TiAuAl in #71 by PBEsol => formation energy -0.5 eV per atom